DFT results

[r²SCAN] ReSnTe4 in P2/m, No. 10: electronic density of states near the Fermi level (within about 0.2 eV) = 0.411 states/eV per atom
[PBEsol] AsAuK2 in Cmcm, No. 63, +2% biaxial strain in the (001) plane, other dimensions held (remark: doubtful): average electronic part of the relative permittivity = 7.597, zero-frequency electronic refractive index (directional average) = 2.756
[PBEsol] HfZrSn2O8 in Pm: atomic volume = 19 Å3/atom
[PET-OMat-S (machine-learned potential)] NiPtRuSi6 in Imm2, No. 44: softest optical mode frequency at q = 0 (negative if unstable) = 84.80 1/cm